1. Y$_2$CoNi$_9$ in Cmmm, No. 65: DFT (r2SCAN) largest atomic moment 1.90 μB, magnetisation 0.37 T, size of the spin polarisation at Fermi level 56 %, lead of parallel spins over the best other order 42 meV per magnetic atom
2. KCo$_4$O$_8$ in I4/m, No. 87: DFT (r2SCAN) (remark: the magnetic order is undecided) largest atomic moment 0.51 μB, magnetisation 0.00 T, size of the spin polarisation at Fermi level 0.00 %, lead of parallel spins over the best other order -2 meV per magnetic atom
3. TaNb$_7$Mn$_{16}$Sn$_8$ in Pmm2, No. 25: DFT (r2SCAN) largest atomic moment 3.58 μB, magnetisation 1.00 T, size of the spin polarisation at Fermi level 4 %, lead of parallel spins over the best other order 60 meV per magnetic atom
4. NbMoMn3P5 in P63mc: r²SCAN+rVV10 (remark: the magnetic order is undecided) largest atomic moment 2.97 μB, magnetisation 0.22 T, size of the spin polarisation at Fermi level 12 %, lead of parallel spins over the best other order -12 meV per magnetic atom
5. Mn$_3$CoP$_3$ in P4/nmm, No. 129: r²SCAN+rVV10 largest atomic moment 3.50 μB, magnetisation 0.00 T, size of the spin polarisation at Fermi level 0.00 %, lead of parallel spins over the best other order -88 meV per magnetic atom
6. VOSe in C2/m: r²SCAN+rVV10 largest atomic moment 1.46 μB, magnetisation 0.00 T, size of the spin polarisation at Fermi level 0.00 %, lead of parallel spins over the best other order -34 meV per magnetic atom
7. Li$_2$TcI$_6$ in P$\bar{3}$1m, No. 162: DFT (r2SCAN) largest atomic moment 2.21 μB, magnetisation 0.00 T, lead of parallel spins over the best other order -31 meV per magnetic atom
8. NaV$_4$S$_8$ in Cm, No. 8: DFT (r2SCAN) largest atomic moment 1.33 μB, magnetisation 0.22 T, size of the spin polarisation at Fermi level 100 %, lead of parallel spins over the best other order 15 meV per magnetic atom